Simulation summary

Rb2AgScF6 [R-3], start: r²SCAN by G0W0@r²SCAN → least direct gap by G0W0 from r2SCAN 7.12 eV, excess of the least direct gap over the band gap by G0W0 from r2SCAN 0.25 eV
BaAl2 [Fd-3m] by BEEF-vdW → magnetic moment 0.00 μB/atom
Hg2InNbF6 [R3] by r²SCAN+rVV10 → least plasma energy over polarisations 0.23 eV, share of sunlight that a flat surface absorbs 54 %, plasmonic quality −ε1/ε2 at 633 nm 1.16, reflectance at 633 nm 54 %
LuBi2S4Cl [C2/m] by r²SCAN+rVV10 → static dielectric constant 46.9
CsIr2As2 [I4/mmm] by DFT (r2SCAN) → magnetic moment 0.00 μB/atom
PbHgO3 [R3c] by DFT (r2SCAN) → calculated band gap 0.00 eV
Zn2Ti3O8 [C2/m] by DFT (r2SCAN) → formation energy -2.77 eV/atom
NbTe4I [C2/m] by r²SCAN+D4, averaged at 300 K → mean hole mass 0.82 mₑ